Crystal  Space group  Case  Method  Result
SnS  P21/m  on the lattice of SnSe  rVV10  mean nearest-neighbour distance 2.662 Å; average distance from the S site to its 3 nearest neighbors 2.756 Å
ferroelectric TaLiO3  -  +2.25% shear strain between [0001] and [11-20]  SevenNet-l3i5 (machine-learned potential)  total energy per atom referenced to zero strain 1.166 meV atom⁻¹; stress in shear 1.522 GPa